Calculated properties

cubic ordered ZnSe0.25S0.75 [P-43m], W_Zn, ordered alloy, at the chemical-potential limit that minimizes the defect formation energy, μ_W = 0 eV and μ_Zn = -0.61 eV referenced to the elements; r2SCAN with HSE06 band edges (remark: an unsure finite-size correction; not checked against measurements); defect formation energy of the +4 charge state for E_F at the valence band edge 0.80 eV; defect formation energy of the +3 charge state for E_F at the valence band edge 0.42 eV
Ga–N bond-breaking reaction of the GaN model cluster Ga(OH)2(H2O)-NHGa(OH)2(H2O) with AcOH in water, 3 additional explicit waters, etchant concentration 1 mol/L, via initial coordination of the entering group to the metal; ωB97M-V/C-PCM//B3LYP-D4 (remark: this method missed its lab check; the metal has fewer neighbors than in many solids, so may react far more easily than its film; the metal may hold too few waters; ωB97M-V's barriers on metals are below measured ones; forms with a further bridge, which can be much lower, were left out); overall free-energy barrier ΔG‡ (25 °C, largest climb from the reactants or any earlier minimum) 54.2 kJ mol⁻¹; decadic logarithm of the Eyring–Polanyi rate per bond in s⁻¹ at 25 °C with etchant at 1 mol dm⁻³ 3.3